tin magnesium oxide (Sn<sub>2</sub>MgO<sub>3</sub>) (Pmn2<sub>1</sub>) by DFT (r2SCAN) -> V/N 19.1 Å³ per atom
LaIrGe<sub>2</sub>Si (I4mm) by r2SCAN+SOC -> V/N 19.3 Å³ per atom
RuCo2Ga4 (I4/mmm) by PET-OMat-S (machine-learned potential) -> V/N 14.1 Å³ per atom
holmium thallium sulfide (HoTlS<sub>2</sub>) (R-3m) by CHGNet 0.3.0 (machine-learned potential) (remark: not the ground state) -> V/N 26.5 Å³ per atom
LaCePt<sub>8</sub>In<sub>2</sub> intermetallic (P-4m2) by DFT (PBEsol) -> V/N 18.3 Å³ per atom
SnPbGe<sub>5</sub>Se<sub>5</sub>Te<sub>2</sub> (Imm2) by PET-MAD-S 1.6 (machine-learned potential) -> V/N 26.6 Å³ per atom
TaVCr<sub>4</sub>Mo<sub>2</sub> intermetallic (P-4m2) by DFT (PBEsol) -> V/N 13.2 Å³ per atom
cesium rubidium rhodium oxide (CsRb<sub>3</sub>RhO<sub>4</sub>) (Cm) by MACE-MPA-0 (machine-learned potential) -> V/N 23.3 Å³ per atom
Zn<sub>2</sub>SnSe<sub>2</sub>S<sub>2</sub> (P2) by SOGGA11 -> V/N 27.2 Å³ per atom
titanium vanadium ruthenium silicide (TiV<sub>3</sub>Ru<sub>2</sub>Si<sub>4</sub>) (Amm2) by DFT (PBEsol) -> V/N 13.5 Å³ per atom
BaZnInGa<sub>2</sub> intermetallic (Imm2) by PET-OMAD-S (machine-learned potential) -> V/N 23.0 Å³ per atom
Sr2HfTe4 (Pbam) by MACE-MPA-0 (machine-learned potential) -> V/N 35.5 Å³ per atom
NiCu<sub>3</sub>Ag<sub>3</sub>Zn intermetallic (Amm2) by DFT (PBEsol) -> V/N 13.5 Å³ per atom
HfAlC2 (P4/mmm) by DFT (r2SCAN) -> V/N 11.4 Å³ per atom
rhodium cobalt phosphide (RhCoP) (P4/nmm) by r2SCAN+rVV10 -> V/N 11.7 Å³ per atom
zirconium germanide (Zr<sub>2</sub>Ge) (P4/nmm) by DFT (PBEsol) -> V/N 19.5 Å³ per atom